monoclinic BaAg$_2$SiS$_2$Te$_2$ [C2, no. 5]
functional: r2SCAN-L
electron effective mass: 0.52 m0

LaLu5Nb2O14 [C2/m]
functional: DFT-r2SCAN
direction-averaged hole mass m$_h$ (harmonic mean): 2.147 m0

Hf5S6Se2Te2 [Cm], V substituting for Hf (next to 4 S, 1 Se and 1 Te), 1 in 10
functional: MACE-MPA-0+D3(BJ) (machine-learned potential)
energy of substitution: 2.51 eV

orthorhombic MoInO$_4$(010) slab [Cmmm, no. 65], 10.2 Å thick
functional: DFT-r2SCAN
total magnetic moment per atom: 0.17 μB/atom

orthorhombic MnB$_4$(010) slab [Pnnm, no. 58], 8.0 Å thick
functional: DFT-PBEsol
total magnetic moment per atom: 0.02 μB/atom

Ca2AuGe2 [C2/m], Sr substituting for Ca (11-fold site), 1 in 12
functional: r2SCAN+SOC
remark: doubtful: it includes the strain energy of another functional's geometry
energy of substitution: 0.16 eV

hexagonal AcAt$_3$(0001) slab [P6$_3$/m, no. 176], 9.8 Å thick
functional: sX-LDA
remark: doubtful: it includes the strain energy of another functional's geometry
surface energy σ: 0.33 J m⁻²

HgAsP [R3m]
functional: DFT-r2SCAN
E$_{form}$: 0.04 eV per atom

tetragonal Ti$_4$Co(100) slab [I4/m, no. 87], 3.5 Å thick
functional: BLYP
remark: doubtful: it includes the strain energy of another functional's geometry
surface energy σ: 1.50 J m⁻²

rhombohedral Ca$_3$Y$_3$AgS$_8$ [R$\bar{3}$m, no. 166], neutral missing Ca atom, 30-atom supercell, elemental reference states
functional: MS1
remark: doubtful: it includes the strain energy of another functional's geometry
formation enthalpy: 4.01 eV

β′-MoO$_3$, Mo-site Co (site 1 of 2), sublattice concentration 1/8
functional: DFT-r2SCAN
net spin magnetic moment per cell: 3 μ_B
maximum local spin moment: 1.310 μ_B

orthorhombic PbO$_2$(010) slab [Pnnm, no. 58], 12.5 Å thick
functional: rev-vdW-DF2
remark: doubtful: it includes the strain energy of another functional's geometry
surface energy σ: 0.99 J m⁻²